At the r2SCAN+rVV10 level, La$_4$IrS$_3$ in I4/mmm shows an average atomic basin volume of lanthanum from Bader analysis of 22.2 Å^3, an average atomic basin volume of iridium from Bader analysis of 33.9 Å^3 and an average atomic basin volume of sulfur from Bader analysis of 28.4 Å^3. At the DFT (r2SCAN) level, Mn2RhAuN in P4/mmm shows a volume per atom of 13.1 Å^3/atom.